Computed values

one gallium atom incorporated in gamma-phase TiAl at the aluminum lattice site 2.7 Å below the (110) surface terminated by aluminum (indices in the basis of the four-atom cell's lattice vectors) was studied in rev-vdW-DF2, where its height of Ga above the clean surface's top atoms equals -2.75 Å, its displacement of Ga from the lattice site equals 0.01 Å, its distance from Ga to the nearest Al equals 2.74 Å, its distance from Ga to the nearest Ti equals 2.83 Å, its Bader charge of Ga equals -1.21 e and its largest displacement of a host atom equals 0.01 Å.
Within rev-vdW-DF2, Ga in place of one Ru atom 0.2 Å below the Ru/Si-terminated CsCl-type RuSi(110) surface is found to have a height of Ga above the clean surface's top atoms of 0.48 Å, a displacement of Ga from the lattice site of 0.65 Å, a distance from Ga to the nearest Ru of 2.65 Å, a distance from Ga to the nearest Si of 2.72 Å, a Bader charge of Ga of 0.36 e and a largest displacement of a host atom of 0.35 Å.
a single gallium atom substituted into the iridium lattice 1.8 Å beneath the (100) face was studied in rev-vdW-DF2 (remark: the real surface reconstructs, unlike this one), where its height of Ga above the clean surface's top atoms equals -1.88 Å, its displacement of Ga from the lattice site equals 0.05 Å, its distance from Ga to the nearest Ir equals 2.66 Å, its Bader charge of Ga equals 0.88 e and its largest displacement of a host atom equals 0.04 Å.
Si-terminated ZrSi<sub>2</sub>(021) with one Zr atom 4.3 Å below the surface replaced by Ga (axes c < a < b) was studied in rev-vdW-DF2, where its height of Ga above the clean surface's top atoms equals -4.04 Å, its displacement of Ga from the lattice site equals 0.71 Å, its distance from Ga to the nearest Si equals 2.45 Å, its Bader charge of Ga equals 0.22 e and its largest displacement of a host atom equals 0.33 Å.
Within rev-vdW-DF2, Ga_Al in RuAl(110) (top surface layer, Al/Ru-terminated) is found to have a height of Ga above the clean surface's top atoms of 0.11 Å, a displacement of Ga from the lattice site of 0.11 Å, a distance from Ga to the nearest Ru of 2.59 Å, a distance from Ga to the nearest Al of 3.02 Å, a Bader charge of Ga of 0.26 e and a largest displacement of a host atom of 0.02 Å.
Within rev-vdW-DF2, Ga_Al in NiAl(110) (top surface layer, Al/Ni-terminated) is found to have a height of Ga above the clean surface's top atoms of 0.09 Å, a displacement of Ga from the lattice site of 0.09 Å, a distance from Ga to the nearest Ni of 2.50 Å, a distance from Ga to the nearest Al of 2.89 Å, a Bader charge of Ga of 0.14 e and a largest displacement of a host atom of 0.02 Å.
Si-terminated PtSi(011) with one Pt atom 4.0 Å below the surface replaced by Ga (b < a < c setting) was studied in rev-vdW-DF2, where its height of Ga above the clean surface's top atoms equals -3.79 Å, its displacement of Ga from the lattice site equals 0.22 Å, its distance from Ga to the nearest Si equals 2.53 Å, its distance from Ga to the nearest Pt equals 2.68 Å, its Bader charge of Ga equals 0.41 e and its largest displacement of a host atom equals 0.18 Å.
Within rev-vdW-DF2, Ga_Al in Al<sub>3</sub>Ta(110) (Al termination, depth 1.1 Å) is found to have a height of Ga above the clean surface's top atoms of -0.95 Å, a displacement of Ga from the lattice site of 0.10 Å, a distance from Ga to the nearest Al of 2.72 Å, a distance from Ga to the nearest Ta of 2.72 Å, a Bader charge of Ga of -0.65 e and a largest displacement of a host atom of 0.02 Å.